First-principles data

When TaMnGe4 (tantalum manganese germanide) (space group #12) is calculated with DFT (LDA), the shortest distance between two atoms is 2.566 Å.